First-principles data

Q: What does HSE06 (partly with r²SCAN force constants) + T-matrix and Boltzmann transport give for Ru substituting for Si (Ru_Si) in zinc blende SiC (neutral, 1e20 defects/cm³, 300 K, relaxation-time approximation) (remark: the same calculation in r2SCAN missed its lab check; may not be converged in the phonon mesh; from a small supercell, whose images affect the defect strongly)?
A: The frequency at which the cumulative κ_L reaches 50% of its total is 2.7 THz and the MFP below which phonons contribute 50% of the lattice thermal conductivity is 700 nm.

Q: What does PBEsol (partly with r²SCAN force constants) + T-matrix and Boltzmann transport give for Bi on As's site in zinc-blende GaAs in F-43m (neutral, 1e20 defects/cm³, 300 K, relaxation-time approximation) (remark: the same calculation in r2SCAN missed its lab check)?
A: The frequency at which the cumulative κ_L reaches 50% of its total is 1.7 THz and the MFP below which phonons contribute 50% of the lattice thermal conductivity is 110 nm.

Q: What does PBEsol (partly with r²SCAN force constants) + T-matrix and Boltzmann transport give for P substituting for Si (P_Si) in zinc blende Ge₀.₅Si₀.₅ in F4̄3m (ordered model, charge +1, no free-carrier scattering, 1e20 defects/cm³, 300 K, relaxation-time approximation) (remark: the same calculation in r2SCAN missed its lab check on dopants that give free carriers; the real, disordered material conducts heat much less well)?
A: The frequency at which the cumulative κ_L reaches 50% of its total is 1.8 THz and the MFP below which phonons contribute 50% of the lattice thermal conductivity is 920 nm.

Q: What does HSE06 (partly with r²SCAN force constants) + T-matrix and Boltzmann transport give for Sn substituting for Si (Sn_Si) in beta-Si₃N₄ (charge -2, Sn relaxed off the site, like an interstitial beside a vacancy, no free-carrier scattering, 1e20 defects/cm³, 300 K, relaxation-time approximation) (remark: the same calculation in r2SCAN missed its lab check on dopants that give free carriers; the defect's scattering is probably a little low; this method makes the pure crystal's conductivity far too high)?
A: The frequency at which the cumulative κ_L reaches 50% of its total is 3.5 THz and the MFP below which phonons contribute 50% of the lattice thermal conductivity is 120 nm.

Q: What does HSE06 (partly with r²SCAN force constants) + T-matrix and Boltzmann transport give for Co substituting for In (Co_In) in bixbyite In₂O₃ (S6-symmetric In site, neutral, 1e20 defects/cm³, 300 K, relaxation-time approximation) (remark: the same calculation in r2SCAN missed its lab check)?
A: The frequency at which the cumulative κ_L reaches 50% of its total is 1.5 THz and the MFP below which phonons contribute 50% of the lattice thermal conductivity is 120 nm.

Q: What does r²SCAN + T-matrix and Boltzmann transport give for Hf on Al's site in wurtzite AlN in P63mc (charge +1, no free-carrier scattering, 1e20 defects/cm³, 300 K, relaxation-time approximation) (remark: this method missed its lab check on dopants that give free carriers; the defect's scattering is probably a little low)?
A: The frequency at which the cumulative κ_L reaches 50% of its total is 7.2 THz and the MFP below which phonons contribute 50% of the lattice thermal conductivity is 46 nm.

Q: What does HSE06 (partly with r²SCAN force constants) + T-matrix and Boltzmann transport give for N at a substitutional site (N_C) in diamond (C) (charge +1, no free-carrier scattering, 1e20 defects/cm³, 300 K, relaxation-time approximation) (remark: the same calculation in r2SCAN missed its lab check on dopants that give free carriers)?
A: The frequency at which the cumulative κ_L reaches 50% of its total is 12 THz and the MFP below which phonons contribute 50% of the lattice thermal conductivity is 670 nm.

Task: estimate the HSE06 (partly with r²SCAN force constants) + T-matrix and Boltzmann transport result for As substituting for Zn (As_Zn) in B4 ZnO (charge +3, no free-carrier scattering, 1e20 defects/cm³, 300 K, relaxation-time approximation) (remark: the same calculation in r2SCAN missed its lab check on dopants that give free carriers; the defect's scattering is probably a little low).
Answer: frequency at which the cumulative κ_L reaches 50% of its total 1.5 THz and MFP below which phonons contribute 50% of the lattice thermal conductivity 240 nm

Task: estimate the r²SCAN + T-matrix and Boltzmann transport result for As on Ga's site in wurtzite GaN in P63mc (neutral, 1e20 defects/cm³, 300 K, relaxation-time approximation) (remark: this method missed its lab check).
Answer: frequency at which the cumulative κ_L reaches 50% of its total 2.0 THz and MFP below which phonons contribute 50% of the lattice thermal conductivity 830 nm

Task: estimate the HSE06 (partly with r²SCAN force constants) + T-matrix and Boltzmann transport result for P at an interstitial site (Pᵢ) in α-Al₂O₃ (charge +3, no free-carrier scattering, 1e20 defects/cm³, 300 K, relaxation-time approximation) (remark: the same calculation in r2SCAN missed its lab check on dopants that give free carriers; the defect's scattering is probably a little low).
Answer: frequency at which the cumulative κ_L reaches 50% of its total 3.7 THz and MFP below which phonons contribute 50% of the lattice thermal conductivity 73 nm

Q: What does PBEsol (partly with r²SCAN force constants) + T-matrix and Boltzmann transport give for Ti on In's site in zinc-blende InP in F-43m (charge +1, no free-carrier scattering, 1e20 defects/cm³, 300 K, relaxation-time approximation) (remark: the same calculation in r2SCAN missed its lab check on dopants that give free carriers; the defect's scattering is probably a little low)?
A: The frequency at which the cumulative κ_L reaches 50% of its total is 1.1 THz and the MFP below which phonons contribute 50% of the lattice thermal conductivity is 390 nm.

Q: What does PBEsol (partly with r²SCAN force constants) + T-matrix and Boltzmann transport give for Ta substituting for Ga (Ta_Ga) in ZnInGaO₄ (zinc indium gallium oxide) in R3m (ordered model, charge +2, no free-carrier scattering, 1e20 defects/cm³, 300 K, relaxation-time approximation) (remark: the same calculation in r2SCAN missed its lab check on dopants that give free carriers; the defect's scattering is probably a little low; the real, disordered material conducts heat much less well)?
A: The frequency at which the cumulative κ_L reaches 50% of its total is 1.3 THz and the MFP below which phonons contribute 50% of the lattice thermal conductivity is 220 nm.